{"formula": "Mg2 S8 Sc1 Ti3", "sg": "R-3m, no. 166", "case": "neutral Sc on the Ti site, 28-atom simulation cell", "xc": "r²SCAN", "mean outward shift of the defect site's first shell of neighbours [Å]": 0.067, "largest shift of a host atom [Å]": 0.083}
{"formula": "C3 Ta2 Ti2", "sg": "C2/m, no. 12", "xc": "HSE", "computed band gap [eV]": 0.0}
{"formula": "(010) monoclinic wolframite-type CuWO4 surface", "case": "slab thickness = 16.6 Å", "xc": "HSE", "remark": "not the ground state", "ionization potential [eV]": 9.2}
{"formula": "As3 Ca2 Rh4 Ti1", "sg": "P-4m2, no. 115", "case": "Pb at the As position (4-fold site), 1-in-9 replacement", "xc": "GGA-PBEsol", "density of states within about 0.4 eV of the Fermi level [states/eV per atom]": 0.630}
{"formula": "Al1 B5 Ga2 N8", "sg": "Pm, no. 6", "xc": "HSE", "computed widest gap near the Fermi level [eV]": 5.195, "computed gap between filled and empty levels [eV]": 5.195}
{"formula": "Ge1 O8 V3", "sg": "Immm, no. 71", "xc": "r²SCAN", "reflectance at 589 nm [%]": 28.83, "refractive index at 589 nm": 3.277, "extinction coefficient at 589 nm": 0.351, "refractive index at 193 nm": 2.307, "extinction coefficient at 193 nm": 1.213}
{"formula": "Bi1 Co1 La3", "sg": "I4/mcm, no. 140", "case": "As at the Bi position, 1-in-6 replacement", "xc": "GGA-PBEsol", "density of states within about 0.4 eV of the Fermi level [states/eV per atom]": 0.818}
{"formula": "La1 Nb2 O8 Y1", "sg": "I-4, no. 82", "xc": "LDA", "computed band gap [eV]": 3.9}
{"formula": "In2Al3P2As3", "sg": "Imm2", "case": "(100) surface, 6.1 Å film", "xc": "HSE", "mean distance to the nearest neighbour [Å]": 2.448, "distance between the film's outermost nuclei [Å]": 4.825, "shortest distance between two atoms [Å]": 2.352}
{"formula": "D022 NbAl3", "case": "Pd at the Nb position, 1-in-9 replacement", "xc": "GGA-PBEsol", "substitution energy [eV]": 0.7}
{"formula": "S2 Ta1 Te2 W1", "sg": "P-6m2, no. 187", "case": "Nb at the Ta position, doped with 25% niobium", "xc": "r2SCAN+D3(BJ)", "remark": "doubtful: the cells may differ in a second way, such as a distortion that only some of them made, so their differences needn't come from the stated change", "density of states within about 0.4 eV of the Fermi level [states/eV per atom]": 0.532}
{"formula": "RuCo2Ni3Al6", "sg": "Pmm2", "xc": "vdW-DF2", "remark": "doubtful: it includes the strain energy of another functional's geometry", "formation energy [eV per atom]": -0.6}
{"formula": "Sc4As3Te", "sg": "Cmmm", "case": "I substituting for Te, 1 in 4", "xc": "r²SCAN", "lattice constant a [Å]": 7.928, "lattice constant b [Å]": 11.16, "lattice constant c [Å]": 3.931, "mean distance from the doped site to its 6 nearest neighbours [Å]": 2.982, "change in volume per atom [%]": 0.327}
{"formula": "Sc5RuAl4", "sg": "P4/mmm", "case": "(110) surface, 7.0 Å film", "xc": "GGA-PBEsol", "surface energy [J/m²]": 1.6}
{"formula": "(10-10) I2 Rb1 Tl1 surface", "sg": "R-3m, no. 166", "case": "slab thickness = 4.3 Å", "xc": "SevenNet-l3i5 (machine-learned potential)", "surface energy [J/m²]": 0.1}
{"formula": "coesite (SiO2)", "sg": "C2/c, no. 15", "case": "Be at the Si position (site 2 of 2), 1-in-8 replacement", "xc": "r²SCAN", "substitution energy [eV]": 6.5}